DFT results

## ordered Na0.8Li0.2I (Immm), (100) facet, 8.9 Å film
PET-OMat-S (machine-learned potential) results
γ_surf: 0.16 J/m²

## Co5V (Cmmm), (100) facet, 8.7 Å film
r2SCAN results
remark: doubtful: it includes the strain energy of another functional's geometry
γ_surf: 2.54 J/m²

## YP5 (P2_1/m), (001) facet, 10.3 Å film
r²SCAN+rVV10 results
γ_surf: 1.73 J/m²

## TaHf2VC4 (R-3m), (11-20) facet, 7.9 Å film
r²SCAN+SOC results
remark: doubtful: it includes the strain energy of another functional's geometry
γ_surf: 3.40 J/m²

## ZnPb3STe3 (Amm2), (110) facet, 10.3 Å film
PBEsol results
γ_surf: 0.39 J/m²

## CuPdSrGe2 (I-4m2), (100) facet, 6.5 Å film
LDA results
remark: doubtful: it includes the strain energy of another functional's geometry
γ_surf: 1.18 J/m²

## BaIr2Sn2 (I4/mmm), (100) surface, 6.7 Å film
PET-OMAD-S (machine-learned potential) results
γ_surf: 1.07 J/m²

## MoTa3 (P4/nmm), (100) facet, 9.7 Å film
HSE12s results
remark: doubtful: it includes the strain energy of another functional's geometry
γ_surf: 3.19 J/m²

## MgAuZn2 (I-4m2), (100) surface, 10.1 Å film
PBEsol results
γ_surf: 1.07 J/m²

## BaSbAs (P3m1), (11-20) surface, 14.4 Å film
r²SCAN+SOC results
remark: doubtful: it includes the strain energy of another functional's geometry
γ_surf: 0.20 J/m²

## alpha-UNa2O4, (100) facet, 8.5 Å film
r2SCAN results
γ_surf: 0.59 J/m²

## NiTaO4 (I41md), (110) surface, 7.0 Å film
SOGGA results
remark: doubtful: it includes the strain energy of another functional's geometry
γ_surf: 1.00 J/m²

## Cr2W3 (P4/mmm), (001) facet, 7.6 Å film
PET-OMat-S (machine-learned potential) results
γ_surf: 3.75 J/m²

## OsAl (Pm-3m), (110) surface, 10.6 Å film
PBEsol results
γ_surf: 2.72 J/m²

## Mo5W4Ta (P4/mmm), (101) facet, 12.4 Å film
LDA results
remark: doubtful: it includes the strain energy of another functional's geometry
γ_surf: 4.09 J/m²

## TiV2Ag2S6 (C2/m), (010) facet, 9.9 Å film
r2SCAN results
γ_surf: 0.35 J/m²

## Ni2Si (Pmmn), (010) facet, 9.4 Å film
HSE06 results
remark: doubtful: it includes the strain energy of another functional's geometry
γ_surf: 2.10 J/m²

## Ra2Si (Fm-3m), (111) facet, 9.3 Å film
PBEsol results
γ_surf: 0.33 J/m²

## In2ZnGeN4 (I-42m), (100) facet, 11.9 Å film
LDA results
remark: doubtful: it includes the strain energy of another functional's geometry
γ_surf: 2.60 J/m²

## Mo2TaCN2 (P-6m2), (11-20) facet, 7.2 Å film
PBEsol results
γ_surf: 3.19 J/m²

## AgTlS (Pnma), (010) surface, 4.3 Å film
PBEsol results
γ_surf: 0.30 J/m²

## Ag5Au6Ge (Immm), (001) facet, 18.3 Å film
r2SCAN results
γ_surf: 1.04 J/m²

## PtLaGe2 (Cmcm), (001) facet, 4.4 Å film
PBEsol results
γ_surf: 1.19 J/m²

## Y3PdCu2 (P4/mmm), (110) surface, 9.7 Å film
PET-OMat-S (machine-learned potential) results
γ_surf: 0.85 J/m²